compound & space group & functional & minimum optical phonon frequency ω_min at the Γ point (imaginary modes negative) [cm⁻¹] \\
\hline
AlGaN3Sc & Imm2 & PET-OMat-S+D3(BJ) (machine-learned potential) & 138.5 \\
MgS & P6_3mc & DFT (PBE) & 63.18 \\
alpha-Zr & P63/mmc & DFT (PBE) & 75.34 \\
As3LaSb2 & P-6m2 & DFT (PBE) & -27.84 \\